Computed values

| Crystal | Space group | Theory | Remark | Result |
|---|---|---|---|---|
| Mg2PtAg2Pd | Pm | HISS | doubtful: it includes the strain energy of another functional's geometry | enthalpy of mixing ΔH_mix from the Cmmm end members Mg₂PtPd₃ and Mg₂PtAg₃ -23.39 meV/atom |
| Hf₂CN | No. 141 | hybrid DFT (HSE06) | - | N(E) within ~0.2 eV of E_F 0.175 states/eV per atom |